amorphous InGaZnO4 of low density (5.24 g/cm³), Ga atom (bonded to 4 O at 1.79 to 1.89 Å), defect-free, quenched sample 3 by LAK on r2SCAN geometries (remark: such values missed their lab check; a learned potential made the glass) → quadrupole coupling C_Q of ⁷¹Ga 14.6 MHz